Simulation summary

We ran hybrid DFT (HSE06) on La3YSc2O9 (lanthanum yttrium scandium oxide) [Cm, No. 8] and found that its lattice constant a is 13.12 Å, its lattice constant b is 3.855 Å and its lattice constant c is 9.683 Å.
We ran N12 on ruthenium on the zirconium site in zirconium orthogermanate (ZrGeO4) [C2/c, No. 15] (site fraction 1/4) and found that its net spin moment of the cell is 1.999 μB and its largest spin moment on one atom is 1.405 μB.
When lead on the calcium site in calcium monoaluminate (CaAl2O4) [P21/m, No. 11] (site fraction 1/4) is calculated with DFT (r2SCAN), the substitution energy is 5.13 eV.
We ran DFT (LDA) on arsenic on the sulfur site (next to 2 Hg and 2 Zn) in HgZn2S3 (mercury zinc sulfide) [Cm, No. 8] (site fraction 1/15) (remark: doubtful: the moment doesn't fit the electron count, so bands are partly filled on this k-mesh) and found that its net spin moment of the cell is 0.763 μB and its largest spin moment on one atom is 0.265 μB.
When the (100) facet of KAgInCl6 (potassium silver indium chloride) [C2, No. 5] (slab thickness = 13.8 Å) is calculated with DFT (LDA), the work function is 6.74 eV.
We ran DFT (r2SCAN) on the (11-20) facet of LiBaInCl6 (lithium barium indium chloride) [P312, No. 149] (slab thickness = 6.6 Å) and found that its surface energy is 0.18 J/m².
We ran DFT (r2SCAN) on a (110)-oriented slab of intermetallic YAg2In (~10 Å thick, outermost Ag replaced by Au) and found that its density of states within about 0.2 eV of the Fermi level is 0.450 states/eV per atom.
When Mg6Ga2N (magnesium gallium nitride) [Fm-3m, No. 225] is calculated with DFT-PBEsol (remark: without LO-TO splitting), the highest zone-center phonon frequency is 481 cm⁻¹.
We ran HISS on the (010) facet of CuMnBiSe3 (copper manganese bismuth selenide) [P21/m, No. 11] (slab thickness = 5.9 Å) (remark: not the ground state) and found that its electron affinity is 4.44 eV.
When a neutral Zn vacancy (site 2 of 3) in HgZn3Te4 [Pm] (32-atom cell, from the pure elements) is calculated with GAM (remark: doubtful: it includes the strain energy of another functional's geometry), the formation energy is 1.53 eV.
We ran optB86b-vdW on the (110) surface of Ge2SnTe4 [C2/m] (15.5 Å film) and found that its computed band gap is 0.00 eV.
When the (010) facet of HfMnO4 (hafnium manganese oxide) [P2/c, No. 13] (slab thickness = 10.3 Å) is calculated with hybrid DFT (HSE06) (remark: not the ground state), the surface energy is 1.01 J/m².
We ran HSE12s on intermetallic CoCu8(001) [I4/mmm, No. 139] (slab thickness = 3.6 Å) (remark: doubtful: the k-mesh, or the interpolation on it, may be too coarse) and found that its work function is 4.41 eV.
When intermetallic VTc(110) [Pm-3m, No. 221] (slab thickness = 10.6 Å) is calculated with DFT (LDA) (remark: doubtful: it includes the strain energy of another functional's geometry), the surface energy is 3.35 J/m².
When a neutral Zn vacancy (site 3 of 7) in MgZn7S5Se3 [P3m1] (48-atom cell) is calculated with DFT (r2SCAN), the mean outward shift of the defect site's first shell of neighbours is -0.025 Å and the largest shift of a host atom is 0.261 Å.
We ran OFR2 on Cu substituting for Ni in WCoNi2 [I4/mmm] (1 in 18) and found that its density of states within about 0.4 eV of the Fermi level is 0.884 states/eV per atom.